First-principles data

| compound | space group | case | expt. | theory | calculated bandgap [eV] |
|---|---|---|---|---|---|
| Al2SnSi3O11 | P1 | - | - | DD-r²SCANH | 6.74 |
| AlPtTiLi | F-43m | on the lattice of LiTiPtGa | - | DFT-HSE06 | 1.71 |
| In2Zn3PdZr2 | P-4m2 | - | - | DFT-HSE06 | 0.00 |
| CsHBrI | Pm | - | - | DD-RSH-CAM | 6.58 |
| GaHgBr4 | P-1 | - | - | optB88-vdW | 1.91 |
| AlSc2N3 | I4/mmm | +2% biaxial strain in the (001) plane, other dimensions held | - | DFT-PBEsol | 0.24 |
| 2H-WSe2 | - | +1.5% shear strain between [11-20] and [0001] | unstrained WSe2 (P63/mmc): band gap = 1.21 eV (indirect, bulk) | evGW@r²SCAN | 1.52 |
| WZr3 | Pm-3n | - | - | DFT-HSE06 | 0.00 |
| ordered Cs0.5Li0.5I | P4/nmm | +3% uniaxial strain along [001] | - | DFT-HSE06 | 4.53 |
| Ta2Ba3O8 | R-3m | - | - | DFT-HSE06 | 6.09 |
| Be3ZnSe4 | P-43m | +1.5% biaxial strain in the (110) plane | - | M05-2X | 5.61 |
| Pb2CsFrF6 | Fm-3m | -0.8% biaxial strain in the (111) plane | - | DFT-r2SCAN | 3.16 |